Within LAK on r2SCAN geometries, a Zn atom (neighbours O at 1.89, 1.93, 2.03 and 2.04 Å; nearest metal In at 2.90 Å; 4.15 Å from the defect) at interstitial H (charge 0; as H on metal; nearest metals In at 2.3 Å, In at 2.5 Å, In at 2.6 Å, Ga at 2.7 Å and In at 2.8 Å) in amorphous InGaZnO4 with a low mass density of 4.75 g cm⁻³ (remark: a learned potential made the glass; the structure isn't a minimum in HSE06; this form is never the stable one in HSE06) is found to have a s-projected atomic spin population (PAW sphere) of 0.004 electrons, a np↑ − np↓ within the atomic PAW sphere of 0.007 electrons and a spin-up minus spin-down d occupation in the atom's PAW sphere of 0.004 electrons.
A Ga atom (neighbours O at 1.86, 1.91 and 2.07 Å; nearest metal Zn at 3.17 Å; 1.57 Å from the defect) with the most spin in its sphere at an O vacancy (charge +1; the missing O was bonded to 2 Ga and 1 Zn; nearest metals Ga at 1.6 Å, Zn at 2.6 Å, Ga at 2.7 Å, Ga at 3.1 Å and Zn at 3.2 Å) in amorphous Ga-Zn mixed oxide with a molar Ga-to-Zn ratio of 1:1 was studied in LAK on r2SCAN geometries (remark: a learned potential made the glass; this form is never the stable one in HSE06), where its s-projected atomic spin population (PAW sphere) equals 0.217 electrons, its np↑ − np↓ within the atomic PAW sphere equals 0.116 electrons and its spin-up minus spin-down d occupation in the atom's PAW sphere equals -0.002 electrons.
A Ga atom (neighbours O at 1.87, 1.89 and 1.91 Å; nearest metal Zn at 3.18 Å; 1.8 Å from the defect) with the most spin in its sphere at an O vacancy (charge +1; the missing O was bonded to 1 In, 1 Ga and 1 Zn; nearest metals Ga at 1.8 Å, Zn at 2.1 Å, In at 2.4 Å, Zn at 3.3 Å and Zn at 3.8 Å) in amorphous In-Ga-Zn oxide (In:Ga:Zn = 5:1:6) was studied in r2SCAN (remark: a learned potential made the glass; it may ionize in a larger cell; this form is never the stable one in HSE06), where its s-projected atomic spin population (PAW sphere) equals 0.117 electrons, its np↑ − np↓ within the atomic PAW sphere equals 0.097 electrons and its spin-up minus spin-down d occupation in the atom's PAW sphere equals 0.009 electrons.
Within LAK on r2SCAN geometries, an In atom (neighbours O at 2.10, 2.11, 2.12, 2.15 and 2.22 Å; nearest metal In at 3.16 Å; 2.55 Å from the defect) at an O vacancy (charge +1; the missing O was bonded to 4 In; nearest metals In at 2.0 Å, In at 2.3 Å, In at 2.6 Å, In at 3.4 Å and In at 3.9 Å) in amorphous In-Ga mixed oxide with a molar In-to-Ga ratio of 3:1 (remark: a learned potential made the glass; it may ionize in a larger cell; this form is never the stable one in HSE06) is found to have a s-projected atomic spin population (PAW sphere) of 0.006 electrons, a np↑ − np↓ within the atomic PAW sphere of 0.005 electrons and a spin-up minus spin-down d occupation in the atom's PAW sphere of 0.005 electrons.
Within r2SCAN, an O atom (neighbours Ga at 1.84 Å (which has 4 O), Zn at 1.92 Å (4 O), In at 2.06 Å (5 O); 2.42 Å from the defect) at interstitial H (charge 0; as H on metal; nearest metals Zn at 1.8 Å, Ga at 2.5 Å, Ga at 2.9 Å, Ga at 3.0 Å and Ga at 3.1 Å) in amorphous In-Ga-Zn oxide (In:Ga:Zn = 1:2:1) (remark: a learned potential made the glass; this form is never the stable one in HSE06) is found to have a s-projected atomic spin population (PAW sphere) of 0.005 electrons and a np↑ − np↓ within the atomic PAW sphere of 0.060 electrons.
An In atom (neighbours O at 2.05, 2.09, 2.11, 2.14 and 2.18 Å; nearest metal Zn at 3.03 Å; 4.65 Å from the defect) at an O vacancy (charge +1; the missing O was bonded to 1 In and 2 Ga; nearest metals Ga at 1.8 Å, Ga at 1.8 Å, In at 2.3 Å, Zn at 3.1 Å and Ga at 3.4 Å) in amorphous In-Ga-Zn oxide (In:Ga:Zn = 1:1:2) was studied in HSE06 on r2SCAN geometries (remark: a learned potential made the glass; this form is never the stable one in HSE06), where its s-projected atomic spin population (PAW sphere) equals 0.003 electrons, its np↑ − np↓ within the atomic PAW sphere equals 0.003 electrons and its spin-up minus spin-down d occupation in the atom's PAW sphere equals 0.002 electrons.